DFT results

Within MS2, ordered In0.5Ga0.5As in P3m1 (remark: doubtful: it includes the strain energy of another functional's geometry) is found to have a formation energy of -0.25 eV per atom.